Calculated properties

A Mn(Ga) center in gallium phosphide (charge 0, spin 2, about C3v symmetry, nucleus: P with 4 Ga at 2.36 Å, 5.98 Å from the atom with the most spin, mean of 3 alike) was studied in DD-PBE0 on HSE06 geometries (remark: the isotropic part lacks core polarization), where its isotropic ³¹P hyperfine coupling a equals 1.75 MHz and its axial ³¹P hyperfine coupling b (A∥ = a + 2b) equals -2.08 MHz.